HSE06 on r2SCAN geometries predicts that an O atom (bonded to 1 In, 1 Ga and 2 Zn at 1.92 to 2.18 Å) in amorphous InGaZnO₄ (defect-free quenched configuration #4) (remark: such values missed their lab check; a learned potential made the glass; the sign means little, as η is near 1) has a ¹⁷O C_Q of 1.63 MHz.
harmonic transition-state theory on RPBE//rev-vdW-DF2 gives the reaction CCHCH(O)CHC* → CCHCHO* + CHC* on Ir(111) a log10 of the forward rate constant in s⁻¹ at 200 °C of 5.3, a log10 of the forward rate constant in s⁻¹ at 300 °C of 6.8, a log10 of the forward rate constant in s⁻¹ at 400 °C of 7.8 and a lg(k_rev/s⁻¹) at 300 °C, site-normalised, unit coverages of 4.8.
r2SCAN+rVV10 gives the reaction Al* + F* + HCOOH(g) → Al(HCOO)* + HF(g) at the added Al atom (originally bonded to 5 F) on (011̄2) face of α-AlF₃ after addition of one AlF₃ formula unit (in-plane supercell area: 1.92 nm2) (remark: not checked against measurements; a state may be metastable) a ΔE_uptake of the ligand of -0.23 eV.
r2SCAN+rVV10//rev-vdW-DF2 gives Al(CH₂CHCH₂)I(ads) on CoAl(110) with Al/Co termination (remark: the same calculation in rev-vdW-DF2 missed its lab check; the slab's lower magnetic state isn't used) a formation energy taking Al(s), CH₄(g), HI(g) and H₂(g) as the reference states of -0.48 eV.
r2SCAN+rVV10 gives the reaction Si2H6(g) + Cl* → SiH3* + SiH3Cl(g) (exchange with a surface group; the two bonds swap partners) at a surface Si atom on Cl-terminated Si(111) (computational cell spanning 1.15 nm^2) (remark: its k-points omit Γ, so the gap may be too wide) a calculated thin-slab band gap with surface states for the starting surface of 1.19 eV and a calculated energy gap of the reacted thin slab including surface states once any gaseous product has left of 1.21 eV.
HSE06 on r2SCAN geometries gives an In atom (bonded to 6 O; 2.70 Å from the defect) at interstitial H (charge +1; as a hydroxyl; nearest metals Zn at 2.3 Å, Zn at 2.5 Å, In at 2.7 Å, Ga at 2.9 Å and Ga at 3.0 Å) in amorphous phase of In-Ga-Zn-O with 2:2:1 cation stoichiometry (remark: such values missed their lab check, which had only other elements; a learned potential made the glass; includes a lasting rearrangement of the glass) a quadrupole coupling constant C_Q of ¹¹⁵In of -115 MHz.
B3LYP-D4/C-PCM predicts that the third activated complex of the reaction in which NH₃ splits the silicon–oxygen bond of Si(OSiH₃)₂(OH)-OSiH₃ (a cluster mimicking SiO₂) in aqueous solution (3 further explicit waters, etchant at 1 mol/L, associative path; at this point: 2 H transfers) has a distance between the central Si and the leaving O of 1.749 Å and a magnitude of the imaginary wavenumber of 467 cm^-1.
r²SCAN predicts that Ga on Si's site next to interstitial H in zinc-blende SiGe [F-43m] (an ordered alloy, charge 0, Cs symmetry, atom: the defect's H, with 1 Ge and 1 Ga as neighbours) (remark: nearly free or unstable along this axis, and far from harmonic) has an on-site IFC (softest axis, other atoms fixed) of 0.19 eV/Å².
PBEsol (partly with r2SCAN force constants) + T-matrix and Boltzmann transport predicts that an antimony-for-carbon substitution in beta-SiC (net charge +1 per defect, number density 1 x 10^20/cm^3, scattering by free charge carriers excluded) (remark: the same calculation in r2SCAN missed its lab check on dopants that give free carriers) has an average phonon-defect scattering rate at 2 THz due to the mass difference only of 1.6 ns⁻¹, an average phonon-defect scattering rate at 3 THz due to the mass difference only of 14 ns⁻¹, an average phonon-defect scattering rate at 4 THz due to the mass difference only of 130 ns⁻¹, an average phonon-defect scattering rate at 6 THz due to the mass difference only of 210 ns⁻¹, an average phonon-defect scattering rate at 8 THz due to the mass difference only of 75 ns⁻¹ and an average phonon-defect scattering rate at 12 THz due to the mass difference only of 87 ns⁻¹.
PBEsol predicts that perovskite-type KTaO₃ (biaxially strained (001) film, ε = -2%, space group P4mm) (remark: not checked against measurements) has a strain energy relative to the unstrained cell of 76.1 meV per formula unit and an average in-plane stress (tensile positive) of -9.3 GPa.
B2GP-PLYP-D3(BJ)//ωB97X-D3(BJ) gives the gas-phase dissociative electron attachment e⁻ + HfCp2Cl2 → HfCpCl2 + Cp⁻ (remark: not checked against measurements) a thermochemical threshold Eth(0 K) of 2.34 eV.
transition-state theory on r2SCAN+rVV10 predicts that the reaction Hf(NMe2)4 → HfC8H24N4(H)* (in which the surface's O-H bond parts, with what it took from the surface in brackets; Hf(NMe2)4 = tetrakis(dimethylamido)hafnium) at a full inhibitor layer of methanesulfonic acid (bound by MeSO3H + OH* → CH3SO3* + H2O; 4.2 per nm²), less one molecule per cell, on amorphous HfO₂ with 6.7 OH/nm² (in-plane cell area 1.19 nm², pressure of the gas 10 Pa) (remark: not checked against measurements; one patch of a glass that a learned potential made; the product can fall back, so it assumes a further step that takes 1 s; the reference layer relaxed to a lower form; with estimated vibrations) has a log10(net TOF / s⁻¹) at 150 °C, without competing reactions of -7.4, a log10(net TOF / s⁻¹) at 250 °C, without competing reactions of -9.9 and a log10(net TOF / s⁻¹) at 350 °C, without competing reactions of -11.7.
PBE0-D3(BJ)//ωB97X-D3(BJ) gives the gas-phase dissociative electron attachment e⁻ + SeCl(SH) → SeCl + SH⁻ (remark: not checked against measurements) a thermochemical threshold Eth(0 K) of 0.25 eV.
RPBE gives Ta located at the Σ7 (321)[1̄11] symmetrical tilt grain boundary in body-centred cubic Mo (one solute per 0.93 nm² of boundary area) (remark: only its sign in r2SCAN was checked against measurements) a ΔW_sep per solute atom (Rice-Wang), solute at the most stable site of either fracture surface, negative for embrittlement of 0.19 eV.
r2SCAN+rVV10//rev-vdW-DF2 gives Pt(MeCp)(CH3)3 adsorbed on Si-terminated PtSi(011) (axes b < a < c) (remark: the same calculation in rev-vdW-DF2 missed its lab check on binding energies) a G_ads (harmonic), 10 Pa, 200 °C of 0.17 eV, a G_ads (harmonic), 10 Pa, 300 °C of 0.46 eV and a G_ads (harmonic), 10 Pa, 400 °C of 0.75 eV.
r²SCAN gives Si-terminated C11b-MoSi₂(101) surface, atomically flat and clean (slab cut with (Si) as the second layer, 0.98 Å beneath the top one, primitive surface mesh) a relative change of the spacing between the first and second atomic layers on relaxation of 19.5 %.
ωB97M-V//ωB97X-D3(BJ) gives the gas-phase dissociative ionization e⁻ + SeH(OtBu) → SeH⁺ + OtBu + 2 e⁻ (remark: not checked against measurements) a thermochemical threshold Eth(0 K) of 11.93 eV.
r2SCAN+rVV10 gives one Na atom on free-standing graphene with a six-atom hole (one ring) whose 6 rim atoms each carry one F (at the transition state for passing through) a normal distance to the central plane of the 2D layer of 0.00 Å, a QTAIM charge of Na of 0.90 e, a Hirshfeld magnetic moment of Na of 0.00 μ_B, a spin moment of the whole cell (N↑ − N↓) of 0 μ_B, a shortest Na-F distance of 2.04 Å and a ΔE_def(sheet) of 0.54 eV.
transition-state theory on PBE0-D3(BJ) with Lindemann falloff gives the gas-phase reaction SiH2I2 → SiI2 + H2 (remark: the same calculation in ωB97M-V missed its lab check on main-group rates) a log10 of the rate constant in s⁻¹ at 300 °C in 100 Pa of N₂ of -9.7.
r2SCAN+rVV10 predicts that the coincidence interface of Rh(111) with Ti-terminated TiN(111) (matched at 16:13 surface cells, rotated by 13.9°, TiN strained by -0.4% and -0.4%) (remark: the same calculation in r2SCAN missed its lab check; an idealized interface; its electronic or magnetic state is unsure) has an interfacial adhesion energy of 6.19 J m⁻².
PBE0-D3(BJ)/SMD//B3LYP-D4 gives the cleavage of the Si–O bond by H₂SO₄ in water for the SiF₃-OSiH₃ cluster model of SiO₂ (1 M pre-complexed etchant, +3 explicit H2O, associative route) (remark: this method missed its lab check) a Gibbs free energy of activation ΔG‡ at 25 °C for the greatest climb from the reactants or any previously reached minimum of 68.4 kJ/mol and a log10(k_Eyring/s⁻¹) per bond at 25 °C with 1 mol/L pre-associated etchant of 0.8.
LDA gives Al-doped rutile TiO₂ with 1 Al replacing Ti and 1 interstitial H per 16 formula units (most stable ordering identified (P1), optimized at zero stress, undistorted rutile axes labeled so that a ≤ b) (remark: not checked against measurements; the rutile cell can't hold a distortion that may lower it; undoped rutile TiO2 comes out much too soft; includes local shifts around the defects) an average Ti polar off-centering along a of 0.028 Å, an average polar displacement of Ti along b of 0.004 Å, an average polar shift of Ti in the c direction of 0.002 Å and an ionic polarization calculated from formal charges of 5.1 μC cm⁻².
optB88-vdW on rev-vdW-DF2 geometries predicts that an ordered monolayer of the phosphonic acid C12H27O3P (R-PO(OH)2 → RPO3H* + ½ H2, R = dodecyl) on bare Cu(111) (5.21 molecules per nm², 2 per cell) (remark: not checked against measurements; noisy by about 0.05 eV) has a bare-surface work function Φ0 of 5.09 eV.
r2SCAN ΔSCF on HSE06 geometries predicts that an O atom (bonded to 4 La at 2.23 to 2.72 Å; 1.5 Å into the amorphous La2O3 from the interface) in a stack of amorphous La₂O₃ film on amorphous HfO₂ (remark: atoms' shifts narrowly missed their lab check; one small model of the interface) has an O 1s XPS peak shift towards higher binding energy from the average position inside the amorphous La₂O₃ of 0.10 eV.